DFT results

## LaRu2AlO6 in Pmn21, #31, (110)-oriented surface, 8.9 Å thick film
DFT-r2SCAN results
average nearest-neighbour interatomic distance: 1.919 Å
height difference between the highest and lowest nuclei in the film: 9.571 Å
min. internuclear distance: 1.748 Å